Computed values

| Formula | Space group | System | Theory | Result |
|---|---|---|---|---|
| Hf2NbTl | P4/mmm | - | DFT-r2SCAN | elongation of the crystal's equilibrium form 1; flatness of the Wulff polyhedron 1.19; fractional area of the dominant set of symmetry-equivalent faces on the Wulff polyhedron 28 %; area-weighted mean surface energy from the Wulff construction 1.726 J/m²; formation energy ΔE_f for a 5 nm crystallite 0.241 eV/atom; ECS sphericity 0.94 |
| OsRu3 | P6_3/mmc | (0001) facet | the study of adsorption in HSE06 (starting from r²SCAN's structures) | E_ads of CO (HSE06) -2.131 eV |
| Al2Cr3B2 | Cmmm | spin-restricted | DFT-r2SCAN | calculated energy gap 0.00 eV |
| Ir5FeSc2B2 | P4/mbm | (100) facet | DFT-r2SCAN | γ_surf 2.63 J/m² |